Computed values

CuAuF6 in P21/c / r²SCAN+U / atomic volume 13 A^3/atom